Computed values

At the r2SCAN level, the (211) facet of A15 W3Si shows a surface energy of 2.78 J/m².
According to r2SCAN+rVV10, In4AsP3 (P-43m) has a density of 4.98 g/cm³, an energy above competing phases of 4 meV/atom and a cohesive energy of 3.39 eV/atom.
According to r2SCAN, the (21-1) facet of CoAl(BO3)2 (P2_1/c) (spin-restricted) has a surface energy of 1.18 J/m².
According to r2SCAN, MgAg2Sb (I4/mmm) has a shear modulus of 13 GPa and a Young's modulus of 36 GPa.
According to r2SCAN, from the optical spectrum, MgAgSn (F-43m) has a plasma energy of the free electrons of 6.82 eV.
According to r2SCAN, CsInSb4 (C2) has a bulk modulus of 14 GPa.
According to Boltzmann equation in PET-MAD, on a structure that the potential relaxed and DFT didn't, lanthanum pyrosilicate (La2Si2O7) (P2_1/c) (temperature: 300) has a mean lattice thermal conductivity at 300 K by the Boltzmann equation in a learned potential of 1.13 W/(m K), a lattice thermal conductivity in its best direction at 300 K by the Boltzmann equation in a learned potential of 1.41 W/(m K), a lattice thermal conductivity in its worst direction at 300 K by the Boltzmann equation in a learned potential of 0.93 W/(m K), a ratio of the best direction's lattice thermal conductivity to the worst's at 300 K by the Boltzmann equation in a learned potential of 1.52, a mean lattice thermal conductivity with one isotope of each element at 300 K by the Boltzmann equation in a learned potential of 1.14 W/(m K) and a mean width of the phonons, as a share of their frequency, at 300 K by the Boltzmann equation in a learned potential of 4.08 %.
At the HSE06 level, Na2YScSe4 (R-3m) shows a calculated least direct gap of 3.11 eV.
At the r2SCAN+rVV10 level, TlVCl6 (C2/c) shows a volume of 23.7 Å³ per atom.
At the r2SCAN level, Sc2Os3Si (P6_3/mmc) shows a formation energy of -0.55 eV per atom.
At the r2SCAN level, the (210) facet of B20 PdGa shows a work function of 4.70 eV.
At the PBEsol level, Li4ON2 (Imm2) shows a bulk modulus of 43 GPa.
At the r2SCAN+rVV10 level, CoIr2SeS3 (R-3m) shows a magnetic moment of 0.00 μB per atom.
At the the Bethe-Salpeter equation for an X-ray absorption spectrum (on r2SCAN's bands) level, CsBiO3 (P63/mmc) shows a cross-section at the first peak of the O K edge by the Bethe-Salpeter equation of 3.02 Mb.
According to PBEsol, quasi-harmonic to first order, Co4Zn9 (I-43m) has a mean linear thermal expansion at 300 K by PBEsol of 14.7 10⁻⁶/K, a mean linear thermal expansion from 300 to 1000 K by PBEsol of 15.3 10⁻⁶/K, a mean Grüneisen parameter at 300 K by PBEsol of 1.70 and a thermal pressure coefficient at 300 K by PBEsol of 5.28 MPa/K.
At the r2SCAN level, ScB4 (P4/mbm) shows a magnetic moment of 0.00 μB per atom.
At the r2SCAN level, ZnSc8Ti9N18 (P4/mmm) shows a contrast of the reflectance between polarisations at 633 nm of 15 points, a mean ε2 of the transitions between bands from 800 to 2500 nm of 3.1, a mean absorption of a small sphere in water from 700 to 1350 nm of 25.2 μm² per μm³ and a mean absorption of a small sphere in water from 400 to 700 nm of 12.0 μm² per μm³.
At the r2SCAN+rVV10 level, Rb4Mg3Hg3Te8 (I222) shows a bulk modulus of 20 GPa.
At the r2SCAN level, the (100) facet of Co2NiB (Pnma) shows a work function of 4.67 eV.
According to r2SCAN+rVV10, CuInHfSe3 (Cmcm) has a bulk modulus of 43 GPa.
At the r2SCAN+rVV10 level, Al2BiSb (I-42d) shows a density of 5.24 g/cm³, an energy above competing phases of 14 meV/atom and a cohesive energy of 3.31 eV/atom.
According to r2SCAN+rVV10, Ca4Al2Ge2O10(O2) (P1) has a magnetic moment of 0.00 μB per atom.
At the r2SCAN level, Fe4CoGa (P4/mmm) shows a volume of 11.9 Å³ per atom.
At the r2SCANh level, Na2CaMg3Al2S8 (P1) shows a calculated band gap of 4.63 eV.